rock-salt HfN (Fm-3m), +3% biaxial strain in the (001) plane by DFT-PBEsol => ab-plane ρ × λ 6.971 10⁻¹⁶ Ω m², ρ0 × λ (∥ c) 6.430 10⁻¹⁶ Ω m², energy difference ΔE with respect to the unstrained lattice 39.37 meV atom⁻¹, mean in-plane stress σ∥ (positive = tensile) 17.30 GPa
Pd (Fm-3m), +2.4% uniaxial strain along [001], other dimensions held by DFT (LDA) => ab-plane ρ × λ 4.110 10⁻¹⁶ Ω m², ρ0 × λ (∥ c) 4.072 10⁻¹⁶ Ω m², energy difference ΔE with respect to the unstrained lattice 7.295 meV atom⁻¹, longitudinal stress in uniaxial tension (+) or compression (−) 6.306 GPa
AlCuAgZr (P4mm), on the lattice of TiAgCuAl by DFT-PBEsol => ab-plane ρ × λ 7.424 10⁻¹⁶ Ω m², ρ0 × λ (∥ c) 16.65 10⁻¹⁶ Ω m²
Ti2HfN3 (P-3m1) by DFT-PBEsol => ab-plane ρ × λ 7.754 10⁻¹⁶ Ω m², ρ0 × λ (∥ c) 8.164 10⁻¹⁶ Ω m², Poisson's ratio (Hill) 0.231, vL (polycrystal) 7.820 km/s, shear sound speed (polycrystalline) 4.625 km/s, elastic-constant Debye temperature TD 707.2 K
B1 scandium monosulfide, +0.8% uniaxial strain along [001] by DFT-PBEsol => ab-plane ρ × λ 8.340 10⁻¹⁶ Ω m², ρ0 × λ (∥ c) 8.478 10⁻¹⁶ Ω m², energy difference ΔE with respect to the unstrained lattice 0.822 meV atom⁻¹, longitudinal stress in uniaxial tension (+) or compression (−) 1.930 GPa
hcp Sc (P63/mmc), -1.5% uniaxial strain along [0001] by DFT-r2SCAN => ab-plane ρ × λ 14.55 10⁻¹⁶ Ω m², ρ0 × λ (∥ c) 5.170 10⁻¹⁶ Ω m², energy difference ΔE with respect to the unstrained lattice 1.534 meV atom⁻¹, longitudinal stress in uniaxial tension (+) or compression (−) -1.353 GPa
Mo2Ta (I4/mmm) by DFT-PBEsol => ab-plane ρ × λ 8.303 10⁻¹⁶ Ω m², ρ0 × λ (∥ c) 9.831 10⁻¹⁶ Ω m²
Cu (copper), -1.6% biaxial strain in the (001) plane by WC => ab-plane ρ × λ 6.495 10⁻¹⁶ Ω m², ρ0 × λ (∥ c) 6.374 10⁻¹⁶ Ω m²